Calculations on Co3W in I4/mmm with r²SCAN yield a bulk modulus B of 270 GPa.